Simulation summary

When a Cl atom (in ClO2W; bonded to W) of reacted WO2Cl2 (split into ClO2W (on Cu) and Cl (on Cu)) on bare Cu(111) (coverage 1.14 per nm²) is calculated with r2SCAN+rVV10 (remark: other products may be lower), the interatomic distance between bonded Cl and W atoms is 2.25 Å and the height h above the top non-H atom of the adsorbate-free slab is 3.7 Å.